Calculated properties

With EV93, we obtain for the (101) surface plane of TaRh<sub>2</sub> (No. 141) (d<sub>slab</sub> = 7.6 Å) an electronic density of states near the Fermi level (within about 0.2 eV) of 0.731 states/eV per atom.
With rVV10, we obtain for a neutral aluminum-on-platinum antisite defect in RhPtAl<sub>2</sub> (No. 65) (32-site supercell) an electronic density of states near the Fermi level (within about 0.4 eV) of 0.344 states/eV per atom.
With r2SCAN, we obtain for the (100) surface plane of Fe<sub>6</sub>PtNi<sub>2</sub> (No. 12) (d<sub>slab</sub> = 10.5 Å) a work function φ of 3.88 eV.
Calculations on a (11-20)-oriented slab of lithium bromide (LiBr) (thickness: approx. 8 Å) with PBEsol yield an a-axis length of 6.642 Å, a cell length b of 7.210 Å, a nearest-neighbor distance averaged over all atoms of 2.453 Å and a thickness between the outermost atoms of 6.356 Å.
With r2SCAN, we obtain for a neutral Y vacancy (7-fold site) in Y3NbO7 (C2221) (44-atom cell, from the pure elements) an E<sub>form</sub> of 14.16 eV.
Calculations on substitutional molybdenum on the strontium site (12-fold site) in n = 2 Ruddlesden–Popper Sr<sub>3</sub>Ti<sub>2</sub>O<sub>7</sub> (1/12 substitution) with HSE06 (remark: doubtful: it includes the strain energy of another functional's geometry) yield a substitution energy E<sub>sub</sub> of 6.92 eV.
With r2SCAN+rVV10, we obtain for substitutional lutetium on the platinum site in PtCoO<sub>2</sub> delafossite (1/7 substitution) a substitution energy E<sub>sub</sub> of -4.17 eV.
With HSE06, we obtain for Be substituting for P in Ag3PSe4 (Pmn21) (1 in 4) a theoretical largest energy gap near the Fermi level of 1.269 eV and a theoretical energy gap between occupied and unoccupied states of 0.000 eV.
Calculations on a (100)-oriented slab of BaSr<sub>8</sub>Ca<sub>4</sub> (roughly 7 angstroms thick, using the ordered phase's crystallographic axes, outermost calcium atoms replaced by europium) with HSE06 yield a magnetization M of 1.26 μ_B/atom.
With LDA, we obtain for CsTl<sub>2</sub>NbTe<sub>4</sub> (No. 121) a CBM effective mass of 0.88 m_0.
Calculations on Cu<sub>4</sub>ZnGe (No. 2) with PBEsol yield an average volume per atom of 12.5 Å^3/atom.
With r2SCAN, we obtain for Ta<sub>3</sub>W<sub>13</sub> (No. 38) a theoretical E<sub>gap</sub> of 0.00 eV.
With LDA, we obtain for a (0001) film of Fe2Co3 (about 8 Å thick ({111} on the underlying cubic axes), with Pd for the outermost Co) a magnetization M of 1.82 μ_B/atom.
Calculations on substitutional molybdenum on the titanium site in TiNi<sub>4</sub>Cu (No. 216) (1/4 substitution) with PBEsol+DMFT yield a max. long-lived d moment (PM state) of 0.158 μB and a maximum instantaneous local moment of a d shell of 1.834 μB.
With PBEsol, we obtain for the (101) surface plane of CoNi<sub>4</sub>Cu (No. 123) (d<sub>slab</sub> = 9.6 Å) an electronic density of states near the Fermi level (within about 0.2 eV) of 1.275 states/eV per atom, a degree of spin polarisation around E<sub>F</sub> of -72.45 % and a largest on-site spin moment of 1.871 μB.
Calculations on the (010) surface plane of Mg<sub>2</sub>Zn<sub>3</sub>S<sub>4</sub>Se (No. 8) (d<sub>slab</sub> = 7.8 Å) with MACE-MPA-0 (machine-learned potential) yield a surface energy γ of 0.44 J/m².